Calculated properties

* orthorhombic LaBiS2I2 (No. 25): r2SCAN+D4 hole mass in the lightest direction 0.35 mₑ, hole mass in the heaviest direction 3.06 mₑ, holes' distance to the next band at their edge 0.56 eV, mean electron mass within the layers 0.20 mₑ
* orthorhombic CsCuO (No. 63): a calculation of effective masses (r2SCAN on HSE06's structure, without spin-orbit coupling) hole mass in the lightest direction 0.36 mₑ, hole mass in the heaviest direction 11.79 mₑ, holes' distance to the next band at their edge 0.13 eV, electrons' least distance to the next band, among the states near their edge 0.09 eV, holes' least distance to the next band, among the states near their edge 0.06 eV
* rhombohedral NaLuS2 (No. 166): a calculation of effective masses (r2SCAN on HSE06's structure, without spin-orbit coupling) hole mass in the lightest direction 0.60 mₑ, hole mass in the heaviest direction 4.84 mₑ, holes' distance to the next band at their edge 0.00 eV, least vertical distance from the electrons' band to the next, near its edge, in r2SCAN 2.69 eV, holes' least distance to the next band, among the states near their edge 0.00 eV
* chalcopyrite CuAlSe2 (I-42d): a calculation of effective masses (r2SCAN on HSE06's structure, without spin-orbit coupling) hole mass in the lightest direction 0.77 mₑ, hole mass in the heaviest direction 1.32 mₑ, holes' distance to the next band at their edge 0.16 eV, electrons' least distance to the next band, among the states near their edge 0.58 eV, holes' least distance to the next band, among the states near their edge 0.08 eV, mean mass of the heavier carrier in r2SCAN 1.07 mₑ
* monoclinic YCuW2O8 (No. 13): a calculation of effective masses (r2SCAN on HSE06's structure, without spin-orbit coupling) hole mass in the lightest direction 2.95 mₑ, hole mass in the heaviest direction 9.06 mₑ, holes' distance to the next band at their edge 0.29 eV, electrons' least distance to the next band, among the states near their edge 0.05 eV, holes' least distance to the next band, among the states near their edge 0.06 eV, distance from the electrons' edge to the other spin's 0.00 eV
* orthorhombic ZnInPS (No. 29): a calculation of effective masses (r2SCAN on HSE06's structure, without spin-orbit coupling) hole mass in the lightest direction 1.01 mₑ, hole mass in the heaviest direction 1.31 mₑ, holes' distance to the next band at their edge 0.02 eV, electrons' least distance to the next band, among the states near their edge 0.44 eV, holes' least distance to the next band, among the states near their edge 0.00 eV, mean mass of the heavier carrier in r2SCAN 1.12 mₑ
* monoclinic BaCuSbSe3 (No. 11): a calculation of effective masses (r2SCAN on HSE06's structure, without spin-orbit coupling) hole mass in the lightest direction 0.51 mₑ, holes' distance to the next band at their edge 0.32 eV, electrons' least distance to the next band, among the states near their edge 0.45 eV, holes' least distance to the next band, among the states near their edge 0.13 eV, mean mass of the heavier carrier in r2SCAN 1.50 mₑ
* cubic Zn3WN4 (No. 215): a calculation of effective masses (r2SCAN on LDA's structure, without spin-orbit coupling) hole mass in the lightest direction 1.14 mₑ, hole mass in the heaviest direction 1.14 mₑ, density-of-states mass of the holes 2.58 mₑ, holes' distance to the next band at their edge 1.50 eV, holes' least distance to the next band, among the states near their edge 0.97 eV, mean mass of the heavier carrier 1.14 mₑ
* monoclinic CuGe2P3 (No. 9): a calculation of effective masses (r2SCAN on HSE06's structure, without spin-orbit coupling) hole mass in the lightest direction 0.10 mₑ, hole mass in the heaviest direction 1.21 mₑ, holes' distance to the next band at their edge 0.26 eV, electrons' least distance to the next band, among the states near their edge 0.50 eV, holes' least distance to the next band, among the states near their edge 0.17 eV, distance from the electrons' edge to the other spin's 0.00 eV [experiment: CuGe2P3 (F-43m): hole mass = 0.56 m_e (optical effective mass, p-type, Hall and infrared reflectivity)]
* orthorhombic InSeCl (No. 59): a calculation of effective masses (r2SCAN on HSE06+D3's structure, without spin-orbit coupling) hole mass in the lightest direction 0.25 mₑ, holes' distance to the next band at their edge 1.14 eV, electrons' least distance to the next band, among the states near their edge 0.00 eV, holes' least distance to the next band, among the states near their edge 1.07 eV
* calcite-type AlBO3 (No. 167): a calculation of effective masses (r2SCAN on HSE06's structure, without spin-orbit coupling) hole mass in the lightest direction 1.68 mₑ, hole mass in the heaviest direction 2.42 mₑ, holes' distance to the next band at their edge 0.00 eV, electrons' least distance to the next band, among the states near their edge 0.73 eV, holes' least distance to the next band, among the states near their edge 0.00 eV
* ilmenite-type MgSnO3 (R-3): a calculation of effective masses (r2SCAN on HSE06's structure, without spin-orbit coupling) hole mass in the lightest direction 2.36 mₑ, hole mass in the heaviest direction 3.39 mₑ, holes' distance to the next band at their edge 0.17 eV, electrons' least distance to the next band, among the states near their edge 3.25 eV, holes' least distance to the next band, among the states near their edge 0.00 eV
* rhombohedral Cd3S2Br2 (No. 166): a calculation of effective masses (r2SCAN on HSE06+D3's structure, without spin-orbit coupling) hole mass in the lightest direction 0.89 mₑ, hole mass in the heaviest direction 13.56 mₑ, holes' distance to the next band at their edge 0.00 eV, electrons' least distance to the next band, among the states near their edge 1.72 eV, holes' least distance to the next band, among the states near their edge 0.00 eV
* tetragonal Mg2SiO4 (No. 139): a calculation of effective masses (r2SCAN on HSE06's structure, without spin-orbit coupling) hole mass in the lightest direction 0.81 mₑ, hole mass in the heaviest direction 1.81 mₑ, holes' distance to the next band at their edge 0.29 eV, least vertical distance from the electrons' band to the next, near its edge, in r2SCAN 2.93 eV, holes' least distance to the next band, among the states near their edge 0.22 eV
* Sr2PdO3 (Immm): a calculation of effective masses (r2SCAN on HSE06's structure, without spin-orbit coupling) hole mass in the lightest direction 0.63 mₑ, holes' distance to the next band at their edge 0.38 eV, electrons' least distance to the next band, among the states near their edge 2.83 eV, holes' least distance to the next band, among the states near their edge 0.05 eV, mean mass of the heavier carrier in r2SCAN 1.72 mₑ
* α-Li3BN2: a calculation of effective masses (r2SCAN on HSE06's structure, without spin-orbit coupling) hole mass in the lightest direction 0.99 mₑ, holes' distance to the next band at their edge 0.00 eV, least vertical distance from the electrons' band to the next, near its edge, in r2SCAN 0.00 eV, holes' least distance to the next band, among the states near their edge 0.00 eV
* β-Mg2P2O7 (C2/m): a calculation of effective masses (r2SCAN on HSE06's structure, without spin-orbit coupling) hole mass in the lightest direction 1.70 mₑ, hole mass in the heaviest direction 10.7 mₑ, holes' distance to the next band at their edge 0.29 eV, electrons' least distance to the next band, among the states near their edge 3.30 eV, holes' least distance to the next band, among the states near their edge 0.18 eV
* Ca2CdAs2 (Cmc21): a calculation of effective masses (r2SCAN on HSE06's structure, without spin-orbit coupling) hole mass in the lightest direction 0.24 mₑ, hole mass in the heaviest direction 1.32 mₑ, holes' distance to the next band at their edge 0.10 eV, electrons' least distance to the next band, among the states near their edge 0.35 eV, holes' least distance to the next band, among the states near their edge 0.04 eV, mean mass of the heavier carrier in r2SCAN 0.49 mₑ
* Cd3SiO5 (P-43m): a calculation of effective masses (r2SCAN on HSE06's structure, without spin-orbit coupling) hole mass in the lightest direction 1.53 mₑ, hole mass in the heaviest direction 1.53 mₑ, holes' distance to the next band at their edge 0.00 eV, electrons' least distance to the next band, among the states near their edge 5.00 eV, holes' least distance to the next band, among the states near their edge 0.00 eV
* rhombohedral ScInS2 (No. 166): DFT (r2SCAN) hole mass in the lightest direction 0.14 mₑ, hole mass in the heaviest direction 0.67 mₑ, holes' distance to the next band at their edge 1.51 eV, electrons' least distance to the next band, among the states near their edge 0.26 eV, least vertical distance from the holes' band to the next, near its edge, in r2SCAN 1.41 eV
* trigonal BiGeSbO6 (No. 149): a calculation of effective masses (r2SCAN on HSE06's structure, without spin-orbit coupling) hole mass in the lightest direction 0.47 mₑ, hole mass in the heaviest direction 0.79 mₑ, holes' distance to the next band at their edge 1.49 eV, electrons' least distance to the next band, among the states near their edge 1.55 eV, holes' least distance to the next band, among the states near their edge 1.28 eV
* orthorhombic Pb2InNbO6 (No. 38): a calculation of effective masses (r2SCAN on HSE06's structure, without spin-orbit coupling) hole mass in the lightest direction 0.46 mₑ, hole mass in the heaviest direction 1.32 mₑ, holes' distance to the next band at their edge 1.01 eV, electrons' least distance to the next band, among the states near their edge 0.34 eV, holes' least distance to the next band, among the states near their edge 0.88 eV
* tetragonal ZnGa2SiN4 (No. 121): a calculation of effective masses (r2SCAN on HSE06's structure, without spin-orbit coupling) hole mass in the lightest direction 1.46 mₑ, hole mass in the heaviest direction 1.88 mₑ, holes' distance to the next band at their edge 0.99 eV, electrons' least distance to the next band, among the states near their edge 0.85 eV, holes' least distance to the next band, among the states near their edge 0.10 eV
* LiBiO2 (Ibam): r2SCAN+D4 hole mass in the lightest direction 0.50 mₑ, hole mass in the heaviest direction 38.96 mₑ, holes' distance to the next band at their edge 0.36 eV, mean hole mass within the layers 0.73 mₑ